Within rSCAN, Al3InP3Sb (Pmm2) (remark: doubtful: it includes the strain energy of another functional's geometry) is found to have an energy relative to the composition-weighted average of In$_4$P$_3$Sb and Al$_4$P$_3$Sb in their Pmm2 forms of 6.406 meV per atom.